Computed values

Crystal  Symmetry  Theory  Result
KLuBeSe3  Cmcm  r2SCAN+rVV10  V$_{zz}$(K) -0.50 ×10²¹ V/m²; η of the EFG at K 0.22; abs(C$_Q$) for K 0.731 MHz; frequency of the uppermost K NQR line 0.369 MHz; V$_{zz}$(Lu) 9.22 ×10²¹ V/m²; η of the EFG at Lu 0.19
Ag$_3$Mg$_2$SnS$_6$  C2/m  r2SCAN  number of electrons in occupied 4d states per Ag atom 9.8; E$_F$-referenced center of mass of the occupied Ag 4d partial DOS -3.22 eV; number of electrons in occupied 5s states per Sn atom 1.2; E$_F$-referenced center of mass of the occupied Sn 5s partial DOS -8.06 eV; number of electrons in occupied 5p states per Sn atom 2.0; number of electrons in occupied 3p states per S atom 5.0
Hf2CrZn  P4/mmm  r2SCAN  number of electrons in occupied 5d states per Hf atom 3.3; E$_F$-referenced center of mass of the occupied Hf 5d partial DOS -2.01 eV; number of electrons in occupied 3d states per Cr atom 5.1; E$_F$-referenced center of mass of the occupied Cr 3d partial DOS -1.88 eV; number of electrons in occupied 3d states per Zn atom 9.9; E$_F$-referenced center of mass of the occupied Zn 3d partial DOS -7.36 eV
SnV$_5$(PO$_4$)$_6$  P1  r2SCAN+U  normalized volume derivative of the magnetic moment, (V/M)(dM/dV) 0.22; B 150 GPa
LuOI  P4/nmm  r2SCAN+rVV10  number of electrons in occupied 5d states per Lu atom 1.4; occupied Lu 5d band centre relative to the VBM -3.47 eV; number of electrons in occupied 4f states per Lu atom 14; occupied Lu 4f band centre relative to the VBM -3.30 eV; number of electrons in occupied 2p states per O atom 4.9; occupied O 2p band centre relative to the VBM -3.33 eV
Na3CuSe2  R-3c  r2SCAN+rVV10  energy separation ΔE to the next valence band 0.01 eV
RhZn$_4$  I4/m  r2SCAN  R at λ = 450 nm 50 %; R at λ = 550 nm 55 %; R at λ = 633 nm 58 %; R at λ = 650 nm 58 %
Cs$_2$K$_2$B$_{10}$O$_{17}$  C2/c  r2SCAN  mean Bader charge on cesium atoms 0.91 e; mean Bader charge on potassium atoms 0.88 e; mean Bader charge on boron atoms 2.43 e; mean Bader charge on oxygen atoms -1.64 e